Formula & System & Functional & Remark & Result \\
\hline
amorphous Sc2O3 & interstitial Cl, mean over sites & DFT-HSE06 & this method failed its lab check; a learned potential made the glass & donor level (+/0) above E_v 2.13 eV; donor ionization energy (+/0) 3.35 eV; acceptor ionization energy (0/-) 1.19 eV; acceptor level (0/-) below E_c 4.30 eV; transition level (+/-) above E_v 1.66 eV; transition level (+/-) below E_c 3.83 eV \\
O60Ga40 glass & Te dopant on a Ga site, mean over sites & DFT-r2SCAN & the same calculation in HSE06 failed its lab check; a learned potential made the glass & triple donor level (3+/2+) above E_v 1.17 eV; double donor level (2+/+) above E_v 0.40 eV; donor level (+/0) above E_v 3.19 eV; transition level (3+/+) above E_v 0.78 eV \\